| crystal | symmetry | case | method | E_surf [J m-2] |
|---|---|---|---|---|
| Co3Ir2Ga4Al2 | P-3m1 | (01-12) surface plane, no spin | PBEsol | 1.8 |
| TiTaFeCoAs2 | Pmn21 | (010) surface plane, no spin | PBEsol | 2.2 |
| Ac2MgHfTe6 | P21/c | (011) surface plane | r2SCAN+rVV10 | 0.6 |
| Ca2PbZrO6 | P21/c | (100) surface plane | r2SCAN | 1.2 |
| Cu2HgGeSe2S2 | C2 | (001) surface plane | r2SCAN | 0.4 |
| RuSiAsP | Pnma | (101) surface plane | PBEsol | 1.5 |
| ZnHfO3 | R-3c | (01-15) surface | r2SCAN | 1.4 |
| HgBe4Te5 | I-4m2 | (100) surface | r2SCAN+rVV10 | 0.5 |
| Mg9Hg8Br18 | P-3m1 | (10-12) surface | r2SCAN | 0.1 |
| Be2GeSi5As4 | Cm | (100) surface plane | r2SCAN | 0.5 |
| Y5Rh4 | Pnma | (101) surface plane | r2SCAN | 1.2 |
| Gd2GaHf3N3 | C2/m | (20-3) surface plane | r2SCAN | 1.9 |